| crystal | symmetry | system | method | remark | result |
|---|---|---|---|---|---|
| Ga<sub>2</sub>AlSb<sub>3</sub> | Imm2 | +2.4% (001) biaxial strain | DFT (PBE) | - | strain energy per atom 7.602 meV/atom; average in-plane stress (σ<sub>xx</sub> + σ<sub>yy</sub>)/2 (tensile > 0) 1.663 GPa |
| GaAlN<sub>2</sub> | P3m1 | +1% (0001) biaxial strain | PET-MAD-S 1.6 (machine-learned potential) | - | strain energy per atom 2.929 meV/atom; average in-plane stress (σ<sub>xx</sub> + σ<sub>yy</sub>)/2 (tensile > 0) 4.235 GPa |
| InGaN<sub>2</sub> | P3m1 | +0.75% (0001) biaxial strain | PET-OMAD-S (machine-learned potential) | - | strain energy per atom 1.360 meV/atom; average in-plane stress (σ<sub>xx</sub> + σ<sub>yy</sub>)/2 (tensile > 0) 2.120 GPa |
| GeSi<sub>5</sub>N<sub>8</sub> | Pm | +1.2% (010) biaxial strain | DFT (PBEsol) | doubtful | strain energy per atom 4.554 meV/atom |